DFT results

Formula; Symmetry; System; Theory; Remark; DOS within ~0.2 eV of EF [states/eV per atom]
CaMgGa3 intermetallic; I-4m2, tetragonal; (100) surface plane, slab thickness = 6.3 Å; DFT (PBEsol); doubtful: the cells may differ in a second way, such as a distortion that only some of them made, so their differences needn't come from the stated change; 0.671
yttrium chromium carbide (Y2Cr2C3); C2/m, monoclinic; -; DFT (r2SCAN); -; 0.626